Simulation summary

Crystal	Case	Functional	Remark	Thermodynamic threshold energy at 0 K [eV]
dissociative electron ionization of gaseous C2F5CH2OH to OH, rearranged CF3CF2CH2⁺ and 2e⁻	parent molecule: 2,2,3,3,3-pentafluoro-1-propanol	B2GP-PLYP-D3(BJ)//ωB97X-D3(BJ)	this method's mean absolute error is over its lab check's limit	12.03
RhF2⁻ formation by electron attachment to gas-phase RhHF2 with loss of a neutral hydrogen atom	-	CCSD(T)//ωB97X-D3(BJ)	not checked against measurements	-0.55
gas-phase ion-pair formation e⁻ + nPrCOOH → CH2C(O)OH⁻ + C2H5⁺ + e⁻	parent molecule: butyric acid	ωB97M-V//ωB97X-D3(BJ)	not checked against measurements	9.86
gas-phase dissociative ionization e⁻ + Si(SiMe3)Cl3 → Si(SiMe3)Cl2⁺ + Cl + 2 e⁻	-	PBE0-D3(BJ)//ωB97X-D3(BJ)	not checked against measurements	11.31
polar dissociation of an isolated MoF(OH) molecule to Mo(OH)⁺ and F⁻ by electron impact	-	r2SCAN-D4//ωB97X-D3(BJ)	not checked against measurements	9.86
the gas-phase dissociative ionization e⁻ + RuF3(OH) → RuF2(OH)⁺ + F + 2 e⁻	-	r2SCAN-D4//ωB97X-D3(BJ)	not checked against measurements; a ground state's spin is unsure	13.37
gas-phase dissociative electron attachment e⁻ + TiCp2 → TiCp + Cp⁻	-	ωB97M-V//ωB97X-D3(BJ)	not checked against measurements; a ground state's spin is unsure	3.09
the gas-phase dissociative ionization e⁻ + Si(SH)4 → Si(SH)3 + SH⁺ + 2 e⁻	-	B2GP-PLYP-D3(BJ)//ωB97X-D3(BJ)	not checked against measurements	13.92
dissociative electron attachment to gas-phase GeOF yielding O⁻ and GeF	-	CCSD(T)//ωB97X-D3(BJ)	not checked against measurements	2.64
dissociative electron attachment to gas-phase Al(CF3)Cl2 yielding Cl⁻ and Al(CF3)Cl	-	CCSD(T)//ωB97X-D3(BJ)	not checked against measurements	1.48
reaction Nb(O)H3(g) + e⁻ → NbH3⁺(g) + O(g) + 2e⁻	-	PBE0-D3(BJ)//ωB97X-D3(BJ)	not checked against measurements	15.77
dissociative electron attachment to gas-phase ZrFCl yielding Cl⁻ and ZrF	-	PBE0-D3(BJ)//ωB97X-D3(BJ)	not checked against measurements; a ground state's spin is unsure	1.87